La2Pu3 (I4/mmm); r²SCAN+rVV10; net moment: 1.12 μB/atom
CuMgAlTe3 (P2_1/c, No. 14); r²SCAN+rVV10; net moment: 0.00 μB/atom
Co7H (R-3m, No. 166); r²SCAN; net moment: 1.40 μB/atom
YFe5CoNi3Si4 (Ima2, No. 46); r²SCAN; net moment: 0.00 μB/atom
awaruite (FeNi3); r²SCAN; net moment: 1.33 μB/atom; vs experimental value: saturation moment per atom 1.22 μB (single crystal, 300 K, atomically ordered, volume magnetization)
Li3YMn2Zr2N6 (P3m1, No. 156); r²SCAN; net moment: 0.00 μB/atom
Cu3Ga2Sb3 (P4/mmm, No. 123); r²SCAN+rVV10; net moment: 0.00 μB/atom
Sr3PbSe4 (Pm-3m, No. 221); r²SCAN+rVV10; net moment: 0.00 μB/atom